At the LAK on r²SCAN geometries level, Zn$_2$SnO$_4$ (P$_{4122}$) doped with 3.1×10^21 cm^-3 W on Sn sites (25% substitution) (non-SOC calculation, ordered array of neutral impurities, host at its undoped r2SCAN lattice constants) (remark: not checked against measurements; one dopant per cell can't show mixed charge states; dopant states pin the Fermi level, so the carrier count is an estimate) shows a number of free electrons donated by each dopant atom of 0.02.

According to r2SCAN meta-GGA, an O atom (neighbours Ga at 1.84 Å (which has 4 O), In at 2.12 Å (5 O), In at 2.16 Å (5 O); 3.27 Å from the defect) at an O vacancy with one H 3.4 Å away (charge -1; as H on metal; the missing O was bonded to 3 In and 1 Ga; the metals nearest to the vacant site are Ga at 1.5 Å, Zn at 1.9 Å, Ga at 2.2 Å, Zn at 3.2 Å and Ga at 3.3 Å) in amorphous InGaZnO$_4$ (remark: not checked against measurements; a learned potential made the glass; metals trap two of the electrons, and in HSE06 such forms are almost never as stable as charge +1; without the cell's charged background, about 0.2 eV higher per unit of positive charge; with the core hole its sign may differ) has an initial-state O 1s core-level shift (CLS) from the mean O binding energy in the defect-free film of -0.01 eV and an initial-state ΔBE(O 1s) vs. the same atom without the defect of -0.47 eV.

At the G0W0@ωB97X-D3(BJ)//ωB97X-D3(BJ) level, gaseous Ni(O2CH)2 (name: bis(formato)nickel) (remark: not checked against measurements; a ground state's spin is unsure) shows a binding energy of occupied level 25, counted from the highest, with levels of like energy grouped of 30.9 eV and a binding energy of occupied level 26, counted from the highest, with levels of like energy grouped of 34.0 eV.

At the r²SCAN ΔSCF level, the point defect Tc$_{Ti}$ in antiferrodistortive strontium titanium oxide (charge +3, atom: Ti with 6 O at 1.93 to 2.00 Å, 5.5 Å from the defect) (remark: such values missed their lab check, which had only other elements) shows a Ti 2p core-electron binding energy shift (ΔCEBE) relative to the pristine lattice of 0.10 eV, an initial-state component of the titanium 2p XPS chemical shift, referenced to the defect-free host of 0.08 eV and a final-state relaxation contribution to the Ti 2p BE shift from the perfect-lattice value of 0.02 eV.

According to HSE06 hybrid DFT, a dangling bond of N3≡Ga• type near the SiO$_2$ interface with both polar faces of Al$_{0.25}$Ga$_{0.75}$N (0.6 Å into the Al0.25Ga0.75N from interface 1, the metal face, (0001), of Al0.25Ga0.75N against SiO2, total charge 0, reaction: among the atoms of Ga-Cl + H2O, a step that breaks Al-Cl and forms Al-O) (remark: one path at one site in one model; not checked against measurements) has an energy of the final configuration relative to an isolated uncharged passivated centre and one H$_2$O molecule in vacuum of -1.31 eV.

At the LAK with a full core hole on r²SCAN geometries level, an O atom (neighbours Ga at 1.85 Å (which has 4 O), Ga at 1.96 Å (4 O), Zn at 2.01 Å (4 O), Ga at 2.25 Å (5 O); 3.12 Å from the defect) at an O vacancy (charge +2; the missing O was bonded to 1 Ga and 2 Zn; nearest metals Ga at 2.3 Å, Zn at 2.9 Å, Ga at 2.9 Å, Zn at 2.9 Å and Ga at 3.3 Å) in amorphous GaZnO_x (Ga/Zn = 5/1) (broadened by 1 eV, energy scale aligned to the experimental peak of ZnO) (remark: not checked against measurements; a learned potential made the glass) shows an absolute height of the 1st of 4 peaks in the oxygen K-edge absorption spectrum of 1.36 Mb, a maximum cross-section σ$_{max}$ of O K-edge absorption peak 2 of 4 of 0.66 Mb, an O K-edge NEXAFS cross section at the 3rd of 4 maxima of 0.59 Mb and a cross section at the 4th of 4 maxima in the O K-edge XANES of 0.54 Mb.

According to r²SCAN+rVV10//rev-vdW-DF2, the reaction Cu(Me-amd)* → Cu* + Me-amd* on Al-terminated θ-CuAl2(001) precovered with 6.8 CH3 per nm² (1.46 nm² cell, Me-amd: N,N'-dimethylacetamidinate) (remark: the same calculation in rev-vdW-DF2 missed its lab check on clean surfaces' barriers; the saddle has no imaginary mode on a rigid slab; the surface itself rearranges; the layer rearranges into a higher form than its reference, and a lower one may exist; the clean surface was searched harder than the layer) has a transition-state energy relative to that on the clean surface, both referenced to the gas phase of 0.61 eV.

At the r²SCAN ΔSCF on r²SCAN+rVV10 geometries level, an N atom (bonded to 2 H and N, and to Ga of the surface) of intact adsorbed N2H4 on clean (110) surface of In$_{0.5}$Ga$_{0.5}$As (surface coverage 0.69 nm⁻²) (remark: not checked against measurements; the alloy is an ordered stand-in) shows a N 1s binding energy shift relative to N bonded to 2 H and N in gas-phase N$_2$H$_4$ of -0.24 eV, a N 1s chemical shift in the initial-state approximation, referenced to nitrogen bonded to 2 H and one N in the free N$_2$H$_4$ molecule of 2.66 eV and a N 1s BE shift due to final-state effects (ref. N bound to 2 H and N in N$_2$H$_4$ vapour) of -2.90 eV.

At the harmonic transition-state theory on r²SCAN+rVV10//rev-vdW-DF2 level, the reaction AlH2Cl* → AlHCl* + H* on Al/Cu-terminated η2-CuAl(001) (axes b < c < a) (remark: the same calculation in rev-vdW-DF2 missed its lab check on barriers) shows a 200 °C forward rate constant, log10(k/s⁻¹) of 5.5, a 300 °C forward rate constant, log10(k/s⁻¹) of 6.9, a 400 °C forward rate constant, log10(k/s⁻¹) of 7.8, a common logarithm of the rate constant of the back reaction in s⁻¹ per site, at 300 °C and unit coverages of 9.3 and a log10 of the probability of reaction per surface impingement from the gas at 300 °C of 0.0.

At the rev-vdW-DF2//r²SCAN+rVV10 level, the reaction Mg* + F* + HCl(g) → MgCl* + HF(g) at a top Mg atom (originally bonded to 3 O and 3 F) on fluorinated MgO(111), with 13.1 F per nm² (1.22 nm² cell) (remark: not checked against measurements) shows a reaction energy of the ligand's uptake of 0.75 eV.

At the HSE06 on r²SCAN geometries level, an O atom (bonded to 3 In and 1 Zn at 1.91 to 2.23 Å) in amorphous InZnO_x (In/Zn = 5/1) (undefected host, quenched structure no. 6) (remark: such values missed their lab check; a learned potential made the glass; the sign means little, as η is near 1) shows a ¹⁷O quadrupolar coupling constant C_Q of 0.81 MHz.

At the r2SCAN meta-GGA level, an O atom (bonded to 4 Zn; 3.85 Å from the defect) at two interstitial H from a split H2 (charge 0; as one H on metal and a hydroxyl; the metals nearest to either H are Zn at 1.6 Å, Zn at 2.4 Å, Zn at 2.4 Å, Zn at 2.5 Å and In at 2.6 Å) in amorphous In-Zn oxide (In:Zn = 1:2) (remark: such values missed their lab check; a learned potential made the glass) shows a ¹⁷O quadrupolar coupling constant C_Q of -2.57 MHz and an asymmetry η$_Q$ of the quadrupole coupling tensor of 0.86.

According to harmonic transition-state theory on optB88-vdW//rev-vdW-DF2, the reaction Pt(CH2CHCH2)2* → Pt(CH2CHCH2)(CH2CHCH)* + H* on Si-terminated PtSi(011) (axes b < a < c) precovered with 3.8 CH2CHCH2 per nm² (simulation cell of 1.58 nm² in the surface plane) (remark: the same calculation in rev-vdW-DF2 missed its lab check on clean surfaces' barriers; the layer rearranges into a higher form than its reference, and a lower one may exist; any barrier to entering the layer is left out; may be too fast, as any rise to the separated fragments isn't counted) has a log10 of the reactive sticking coefficient at 300 °C, neglecting site blocking by the layer of 0.0.

At the TASK on r²SCAN geometries level, Zn$_2$SnO$_4$ (P$_{4122}$) doped with 3.1×10^21 cm^-3 Zr on Zn sites (12.5% substitution) (charge-neutral periodic doping, site bonded to 4 oxygen atoms, cell fixed to the undoped r2SCAN lattice, dopant site symmetry 1, no spin-orbit interaction) (remark: not checked against measurements; the host is distorted throughout the cell; another form is close in energy, and other methods may prefer it; one dopant per cell can't show mixed charge states) shows a host-band free-carrier count per dopant of 0.00.

According to r²SCAN+rVV10, a Cl atom (in C2H3Cl2HfO2; bonded to Hf; one of 2 alike) of the adsorbed product of the step O-HfCl3* + AcOH → O-HfCl2(OAc)* + HCl (earlier: HfCl4 binds at O-H and loses Cl as HCl) on (101)-oriented α-cristobalite SiO$_2$ with a single-silanol surface concentration of 4.9 × 10¹⁴ cm⁻² (surface coverage 0.61 nm⁻²) (remark: the product may have lower forms) has a bond length d(Cl-Hf) of 2.33 angstrom and a height relative to the topmost heavy atom of the surface before adsorption of 2.8 angstrom.

At the ωB97M-V/C-PCM//B3LYP-D4 level, the reaction Si(SiH$_3$)F$_2$-SiH$_3$ + F⁻ (Si-Si cleavage, aqueous, Si cluster model) (4 additional explicit water molecules, 1 M etchant, associative mechanism) (remark: this method missed its lab check) shows an overall free-energy barrier ΔG‡ (25 °C, largest climb from the reactants or any earlier minimum) of 57.8 kJ/mol and a log10 k (Eyring, per bond, k in s⁻¹, 25 °C, 1 M etchant) of 2.7.

At the r²SCAN on HSE06 geometries level, Ca on Sn's site in rutile SnO2 (P42/mnm) (charge 0, spin 1, about C2v symmetry, nucleus: Sn with 6 O at 1.99 to 2.08 Å, 4.78 Å from the atom with the most spin, mean of 2 alike) (remark: the isotropic part lacks core polarization) shows an isotropic component of the tin-119 hyperfine tensor of 11.4 MHz and an anisotropic ¹¹⁹Sn hyperfine coupling constant b (A∥ = a + 2b) of 0.14 MHz.

At the PBEsol on HSE06 geometries level, interstitial O (charge 0; 0.3 Å into the amorphous HfO2 from the interface; nearest its centre are O at 0.0 Å, O at 1.4 Å and Si at 1.7 Å) in a stack of a-HfO$_2$-coated a-SiO$_2$ (remark: atoms' shifts narrowly missed their lab check; one small model of the interface; a lower structure may be missing) shows an initial-state Si 2p XPS shift produced by the defect at a single atomic site 3.4 Å from its center of -0.06 eV, an initial-state O 1s XPS shift produced by the defect at a single atomic site 3.5 Å from its center of -0.02 eV and an initial-state Hf 4f XPS shift produced by the defect at a single atomic site 3.7 Å from its center of -0.24 eV.

At the HSE06 on r²SCAN geometries level, an O atom (bonded to 2 In and 1 Ga; to 3 In and 1 Ga without the defect; 2.70 Å from the defect) at two interstitial H from a split H2 (charge 0; as one H on metal and a hydroxyl; the metals nearest to either H are In at 1.7 Å, Ga at 2.5 Å, In at 2.7 Å, In at 2.8 Å and In at 3.0 Å) in amorphous InGaO_x (In/Ga = 2/1) (remark: such values missed their lab check; a learned potential made the glass) shows a ¹⁷O quadrupolar coupling constant C_Q of 3.71 MHz.

According to HSE06 hybrid DFT, a single O vacancy near where Al$_2$O$_3$ meets the As-terminated (001) face of GaAs (4.0 Å inside the amorphous Al$_2$O$_3$ layer from interface 1, the top As-terminated (001) GaAs face, 3 Al neighbours bonded) (remark: one site in one model; a metastable level; not converged with the cell's size; a lower structure may be missing; this method missed its lab check; includes rebonding) has an offset ΔQ of the potential energy minima in the configuration coordinate diagram, +2/+1 of 9.9 amu^½ Å.

At the r²SCAN+rVV10 level, polar o-HfO$_2$ co-doped on the cation sublattice with Al (6.25%) and Mo (3.12%) (no applied stress, one SQS realization with cell contents Hf$_{29}$Al$_2$MoO$_{64}$) shows a mean Bader charge on Al atoms of 2.60 e, a mean Bader charge on Hf atoms of 2.73 e, a mean Bader charge on Mo atoms of 2.86 e and a mean Bader charge on O atoms of -1.36 e.

According to r2SCAN meta-GGA, the (Hf$_{La}$–v$_{La}$) defect complex in hexagonal lanthanum(III) oxide (P$\bar{3}$m1, no. 164) (lowest formation energy configuration for each q) (remark: not checked against measurements) has a relaxation volume of the defect with charge 0 of 4.1 Å³, a rate of change of formation energy with (001) in-plane biaxial tensile strain at charge 0 of -82 meV/%, a rate of change of the formation energy with uniaxial-stress tensile strain along [100], q = 0, lowest value over orientations of -22 meV/% and a strain derivative of the defect formation energy for uniaxial stress along [100] (tensile strain positive), charge state 0, maximum over defect orientations of -12 meV/%.

According to r2SCAN meta-GGA, an O atom (bonded to 3 In and 1 Zn; 2.99 Å from the defect) at two interstitial H from a split H2 (charge 0; as one H on metal and a hydroxyl; the metals nearest to either H are Zn at 1.6 Å, Zn at 2.4 Å, In at 2.5 Å, Zn at 2.6 Å and In at 2.7 Å) in amorphous InZnO_x (In/Zn = 2/1) (remark: not checked against measurements; a learned potential made the glass; with the core hole its sign may differ) has an initial-state O 1s core-level shift (CLS) from the mean O binding energy in the defect-free film of -0.20 eV and an initial-state ΔBE(O 1s) vs. the same atom without the defect of 0.06 eV.

According to rev-vdW-DF2, the splitting of adsorbed Al(CH$_3$CH(CH$_2$)CH$_3$)2F into surface-bound Al(CH$_3$CH(CH$_2$)CH$_3$)2 and one fluorine adatom on the aluminum-terminated (10$\bar{1}$1) face of Ni$_2$Al$_3$ has a breaking Al-F bond distance at the TS of 3.46 angstrom, an imaginary frequency of the transition state (magnitude, rigid slab) of 30 cm^-1 and a ZPE correction to E$_a$,fwd of -0.03 eV.